Calculations on CFeHo [P42/mmc, No. 131] with DFT (r2SCAN) yield a spin polarisation of a current along its best direction of 0.00 %, a largest altermagnetic splitting of 0.00 eV, a mean altermagnetic splitting of 0.000 eV and a lead of the best altermagnetic order over the best other of -157.0 meV per magnetic atom.

Calculations on FeScSi [P-62m, No. 189] (double counting: fixed, bands: pbesol, kelvin: 600) with PBEsol+DMFT at 600 K with a fixed double counting, paramagnetic yield a paramagnet's gap by DMFT of 0.0 eV, a mass enhancement by DMFT of 2.33, an electronic heat capacity coefficient γ by DMFT, per formula unit of 27.9 mJ/(mol K²), a paramagnet's largest lasting local moment along one axis by DMFT of 1.23 μB and a largest instantaneous local moment along one axis by DMFT of 2.08 μB.

Calculations on BiFe [P-1, No. 2] with PET-OMat, harmonic, on a structure that the potential relaxed and DFT didn't yield a lowest optical phonon at Γ (negative if imaginary) by a learned potential of 3 cm⁻¹, a highest phonon at Γ without the LO shift by a learned potential of 317 cm⁻¹, a lowest phonon among the waves that double the cell (negative if imaginary) by a learned potential of 2 cm⁻¹ and a top of the phonon spectrum by a learned potential of 317 cm⁻¹.

Calculations on SSc3Se3 [P21/m, No. 11] with r²SCAN+rVV10 yield an energy of formation of -2.0 eV per atom.

Calculations on HgReCl6 [P3112] with r²SCAN+rVV10 yield an energy of formation of -0.9 eV per atom.

Calculations on CuGa3O6 [P2/m, No. 10] with DFT (r2SCAN) (remark: the magnetic order is undecided) yield a largest atomic moment of 1.00 μB, a magnetisation of 0.06 T and a size of the spin polarisation at Fermi level of 19 %.

Calculations on Sc3Se5 [C2] with r²SCAN+rVV10 yield a density of 4.61 g/cm³, an energy above competing phases of 54 meV/atom and a cohesive energy of 5.07 eV/atom.

Calculations on F7Mn2Mo [C2221, No. 20] with r²SCAN+U yield a density of 4.19 g/cm³ and an energy above competing phases of 22 meV/atom.

Calculations on Au2MoO6Pt [Pbcm, No. 57] with DFT (r2SCAN) yield a volume of 15 Å³ per atom.

Calculations on HfWO5 [P-1] with r²SCAN+rVV10 yield a volume of 13 Å³ per atom.

With DFT (r2SCAN), we obtain for Ca3O5Zr [C2/m, No. 12] a volume of 15 Å³ per atom.

With hybrid DFT (HSE06), we obtain for MnS [P-3m1] a theoretical least direct gap of 3.49 eV.

With rev-vdW-DF2, we obtain for Tb2SI2 [R-3m] a density of 6.79 g/cm³, an energy above competing phases of -55 meV/atom and a states at Fermi level of 0.26 per eV per atom.

Calculations on LaMnSbTe [Pmmn] with r²SCAN+rVV10 yield a net moment of 0.0 μB per atom.

With hybrid DFT (HSE06), we obtain for B4O7Sr [C2, No. 5] a theoretical least direct gap of 9.48 eV, a density of 3.98 g/cm³ and an energy above competing phases of 8 meV/atom. When B4O7Sr (Pmn21) is measured, the density is 4 g/cm³.

Calculations on Cu2GeO5 [Pnma] with DFT (r2SCAN) yield a density of 4.97 g/cm³, an energy above competing phases of 171 meV/atom and a cohesive energy of 4.14 eV/atom.

With r²SCAN+U, we obtain for CuFeNbO6 [P222, No. 16] a volume of 11 Å³ per atom.

With r²SCAN+rVV10, we obtain for PtInS4 [P3] an energy of formation of -0.5 eV per atom.

With DFT (r2SCAN), we obtain for Hf3Zn2 [I4/mmm, No. 139] a net moment of 0.0 μB per atom.

With DFT (r2SCAN), we obtain for HfZr3C2 [P63/mmc] a density of 7.87 g/cm³, an energy above competing phases of 44 meV/atom, a cohesive energy of 7.15 eV/atom and a states at Fermi level of 0.46 per eV per atom.

With DFT (r2SCAN), we obtain for Co2Hf2N5Nb [C2/m, No. 12] a net moment of 0.0 μB per atom.

With DFT (r2SCAN), we obtain for Ca2Y2O5 [Cmcm] a density of 4.41 g/cm³, an energy above competing phases of 57 meV/atom and a cohesive energy of 6.48 eV/atom.

With r²SCAN+rVV10, we obtain for NiCO3·5H2O [P-1, No. 2] a net moment of 0.0 μB per atom.

Calculations on Th2Fe9Si [P3m1] with DFT (r2SCAN) yield a density of 8.98 g/cm³, an energy above competing phases of 83 meV/atom, a cohesive energy of 4.94 eV/atom and a states at Fermi level of 0.58 per eV per atom.

Calculations on YAu4P2F [P1] with r²SCAN+rVV10 yield a density of 10.82 g/cm³, an energy above competing phases of 147 meV/atom, a cohesive energy of 4.41 eV/atom and a states at Fermi level of 0.15 per eV per atom.

With r²SCAN+U, we obtain for Fe9O16Ti3 [P1, No. 1] a volume of 11 Å³ per atom.

Calculations on the (11-22) surface plane of Mo4Nb2W3 [P-3m1, No. 164] with DFT (r2SCAN) yield a surface energy of 3.5 J/m².

Calculations on Zn2OTe [I-42d] with r²SCAN+rVV10 yield a volume of 18 Å³ per atom.

With r²SCAN+rVV10, we obtain for GeMoSe5 [R3m] a net moment of 0.0 μB per atom.

Calculations on N3Nb2 [Fddd, No. 70] with DFT (r2SCAN) yield an energy of formation of -1.0 eV per atom.

With r²SCAN+DMFT at 600 K with a fixed double counting, paramagnetic, we obtain for C3Mn2V2 [R-3m, No. 166] (double counting: fixed, bands: r2scan, kelvin: 600) a paramagnet's gap by DMFT of 0.0 eV, a paramagnet's largest lasting local moment along one axis by DMFT of 0.68 μB and a largest instantaneous local moment along one axis by DMFT of 2.05 μB.

With the RPA on a second structure type (on r²SCAN's orbitals), we obtain for LaPtSb [F-43m, No. 216] (type: ZrBeSi) a relative energy of the ZrBeSi-type form by the RPA of -35 meV per atom.